BaMg2CoH8 (space group P-3m1) was studied in r²SCAN, where its resistivity times mean free path along worst axis equals 30.2 ×10⁻¹⁶ Ω m².
Zn₂Pt₂Ba₃As₄ (space group P-3m1, #164) was studied in r²SCAN+rVV10, where its wavelength (dip in reflectance) equals 410 nm and its reflectance (dip in reflectance) equals 29 %.
RbAsCl6 (space group F-43m) was studied in r²SCAN+rVV10, where its nearest neighbours (As–Cl) equals 2.26 Å and its nearest neighbours (Rb–Cl) equals 3.45 Å.
Within r²SCAN, ZnIr₂Zr (space group Fm-3m, #225) is found to have a wavelength (dip in reflectance) of 520 nm and a reflectance (dip in reflectance) of 36 %.
SnZn₃Y₂ (space group Fmmm, #69) was studied in r²SCAN, where its field gradient Vzz (Sn) equals 2.14 ×10²¹ V/m² and its field gradient's asymmetry (Sn) equals 0.23.
Within r²SCAN+U+rVV10, TlMn2In2Cl7 (space group C2/m) is found to have an energy above hull of 30 meV/atom, a density of 4.13 g/cm³ and a formation energy with spin-orbit coupling of -1.298 eV/atom.
K2BiMoO4(PO4) (space group Ibca) was studied in r²SCAN, where its elastic constant (C44) equals 14.8 GPa, its elastic constant (C55) equals 6.6 GPa and its elastic constant (C66) equals 20.0 GPa.
Within r²SCAN, HgCoSe₄C₄N₄ (space group I-4, #82) is found to have an electrons per atom (filled shells, Hg 5d) of 10, a band centre from the valence band top (filled shells, Hg 5d) of -6.13 eV, an electrons per atom (filled shells, Co 3d) of 7.2, a band centre from the valence band top (filled shells, Co 3d) of -2.42 eV, an electrons per atom (filled shells, C 2p) of 2.2 and a band centre from the valence band top (filled shells, C 2p) of -4.43 eV.